First-principles data

formula  symmetry  system  method  remark  formation enthalpy [eV]
BaMgSiS4  P2_1/m  neutral Mg vacancy (V_{Mg}), 28-atom host supercell, chemical potentials taken from the elemental phases  rVV10  doubtful: it includes the strain energy of another functional's geometry  3.81
silicon carbide  Amm2  neutral Si-on-C antisite (Si_{C}) (next to 2 C), supercell size: 48 atoms, chemical potential limit: C-rich  DFT-r2SCAN  -  -0.47
hP16-tungsten triboride  -  neutral W vacancy (V_{W}) (site 1 of 2), supercell size: 48 atoms, chemical potential limit: B-rich  MACE-MPA-0 (machine-learned potential)  -  1.73
AgCu9  Cmmm  neutral C interstitial, 50-atom cell, Cu-rich  DFT-HSE06  doubtful: it includes the strain energy of another functional's geometry  3.01
Pd3Ni3Ag2Sn4  P2/m  neutral Ag vacancy (V_{Ag}) (site 2 of 2), 24-atom host supercell, chemical potentials taken from the elemental phases  PET-OMat-S (machine-learned potential)  -  0.37
Pt2PdAu9  P4/mmm  neutral Au-on-Pt antisite (Au_{Pt}), 24-atom host supercell, chemical potentials taken from the elemental phases  PET-OMat-S (machine-learned potential)  -  -0.14
In2AlPSb2  P3m1  neutral P vacancy (next to 4 In), 48-atom cell, from the pure elements  PBEsol+D3(BJ)  doubtful: it includes the strain energy of another functional's geometry  1.77
SnGe2Si4  Imm2  neutral Si-on-Ge antisite (Si_{Ge}) (next to 2 Ge and 2 Sn), 28-atom host supercell, chemical potentials taken from the elemental phases  DFT-r2SCAN  -  0.09
CdHg2S3  I-4m2  neutral S vacancy (V_{S}) (next to 2 Cd and 2 Hg), 30-atom host supercell, chemical potentials taken from the elemental phases  DFT (LDA)  doubtful: it includes the strain energy of another functional's geometry  2.42
LaPtAlO6  P312  neutral O vacancy, 27-atom cell, from the pure elements  DFT-PBEsol  -  1.46
Sc2GaAl2N5  R3m  neutral Al vacancy (site 1 of 2), 40-atom cell, from the pure elements  DFT-r2SCAN  doubtful  8.18
CsBi2Br7  P-1  neutral Br vacancy (V_{Br}) (site 4 of 7), 40-atom host supercell, chemical potentials taken from the elemental phases  SevenNet-0+D3(BJ) (machine-learned potential)  -  1.83
MgZn5S5Se  R3m  neutral S vacancy (site 4 of 5), 36-atom cell, from the pure elements  AM05  doubtful: it includes the strain energy of another functional's geometry  3.76
AuNbS3  Cmcm  neutral S interstitial, 30-atom cell, from the pure elements  DFT-HSE06  doubtful: it includes the strain energy of another functional's geometry  2.47
Ca3Ag2Al7  R-3m  neutral Ca vacancy (16-fold site), 48-atom cell, from the pure elements  DFT-r2SCAN  -  2.46
HgGaAlS3Se  P1  neutral Se-on-Hg antisite (Se_{Hg}), 35-atom host supercell, chemical potentials taken from the elemental phases  DFT-PBEsol  -  1.82
MgSc3Pd12  P4/mmm  neutral Sc vacancy (V_{Sc}) (site 2 of 2), 32-atom host supercell, chemical potentials taken from the elemental phases  DFT-r2SCAN  -  4.96
Ni2SnSb  P-6m2  neutral Sn vacancy, 32-atom cell, from the pure elements  r2SCAN+rVV10  -  2.78
FeCoNi2  P-3m1  neutral Fe vacancy (V_{Fe}), 36-atom host supercell, chemical potentials taken from the elemental phases  DFT-r2SCAN  -  1.50
ordered Si0.5Ge0.25Sn0.25  R3m  neutral Si vacancy (V_{Si}) (next to 4 Ge), 32-atom host supercell, chemical potentials taken from the elemental phases  vdW-DF3-opt2  doubtful: it includes the strain energy of another functional's geometry  2.00
LaRhAsO  P4/nmm  neutral Rh vacancy (V_{Rh}), 32-atom host supercell, chemical potentials taken from the elemental phases  DFT-PBEsol  -  1.29
MgCu2O4  Imma  neutral interstitial Li atom (Li_{i}), 28-atom host supercell, chemical potentials taken from the elemental phases  DFT-PBEsol  doubtful  -3.21
Mg8YZn4  C2/m  neutral Mg vacancy (site 2 of 4), 52-atom cell, from the pure elements  r2SCAN+D3(BJ)  doubtful  1.30
Hf3Sn2S2Se8  P-3m1  neutral Se vacancy (V_{Se}) (site 3 of 4), 45-atom host supercell, chemical potentials taken from the elemental phases  r2SCAN+D3(BJ)  -  4.04
LiNbIrAl  F-43m  neutral Li-on-Ir antisite (Li_{Ir}), 32-atom host supercell, chemical potentials taken from the elemental phases  DFT (LDA)  doubtful: it includes the strain energy of another functional's geometry  4.79
Y3IrAl3SnGe  P3  neutral Ir-on-Al antisite, 27-atom cell, from the pure elements  MACE-MPA-0 (machine-learned potential)  -  -0.06
YLuNb2O8  P2  neutral O vacancy (V_{O}) (site 4 of 4), 24-atom host supercell, chemical potentials taken from the elemental phases  DFT-PBEsol  -  6.35
Cd4GeSiO8  P2/m  neutral Si-on-Cd antisite (Si_{Cd}) (site 1 of 2), 28-atom host supercell, chemical potentials taken from the elemental phases  DFT-PBEsol  -  -0.20
Y3Sc5N8  Cm  neutral N vacancy (V_{N}) (site 5 of 8), 32-atom host supercell, chemical potentials taken from the elemental phases  DFT-r2SCAN  -  3.88
CsTaP2O8  C2/m  neutral P interstitial, 48-atom cell, from the pure elements  PET-OMat-S (machine-learned potential)  -  2.75
Nb3WO6  P1  neutral interstitial H atom (H_{i}), 30-atom host supercell, chemical potentials taken from the elemental phases  DFT-r2SCAN  doubtful: the cells may differ in a second way, such as a distortion that only some of them made, so their differences needn't come from the stated change  0.04
Zr3S2Se4  -  neutral Zr vacancy (V_{Zr}) (next to 4 S and 2 Se) in a sheet, 27-atom host supercell, chemical potentials taken from the elemental phases  DFT (LDA)  doubtful: it includes the strain energy of another functional's geometry  6.44